{"compound": "Be₂Hf", "space_group": "P6/mmm", "system": "start: r²SCAN", "method": "G0W0@r2SCAN", "G0W0 quasiparticle weight at the Fermi level (r2SCAN starting point)": 0.71, "G0W0 band narrowing at the Fermi level (r2SCAN starting point) [%]": 1, "occupied quasiparticle bandwidth from one-shot GW on r2SCAN [eV]": 8.34}
{"compound": "Al₄NiCa₂Ge₂", "space_group": "I4/mmm", "system": "start: r²SCAN", "method": "G0W0@r2SCAN", "G0W0 quasiparticle weight at the Fermi level (r2SCAN starting point)": 0.70, "G0W0 band narrowing at the Fermi level (r2SCAN starting point) [%]": -9, "occupied quasiparticle bandwidth from one-shot GW on r2SCAN [eV]": 8.51}
{"compound": "CdSbAs", "space_group": "R3m", "system": "start: r²SCAN", "method": "G0W0@r2SCAN", "G0W0 quasiparticle weight at the Fermi level (r2SCAN starting point)": 0.75, "G0W0 band narrowing at the Fermi level (r2SCAN starting point) [%]": -1, "occupied quasiparticle bandwidth from one-shot GW on r2SCAN [eV]": 5.72}
{"compound": "Heusler SnTiCo₂", "space_group": "Fm3̄m", "system": "start: r²SCAN", "method": "G0W0@r2SCAN", "G0W0 quasiparticle weight at the Fermi level (r2SCAN starting point)": 0.64, "G0W0 band narrowing at the Fermi level (r2SCAN starting point) [%]": 14, "occupied quasiparticle bandwidth from one-shot GW on r2SCAN [eV]": 7.10}
{"compound": "Sn₄Na₃S₈", "space_group": "C2/m", "system": "start: r²SCAN", "method": "G0W0@r2SCAN", "G0W0 quasiparticle weight at the Fermi level (r2SCAN starting point)": 0.624, "G0W0 band narrowing at the Fermi level (r2SCAN starting point) [%]": -4, "occupied quasiparticle bandwidth from one-shot GW on r2SCAN [eV]": 1.39}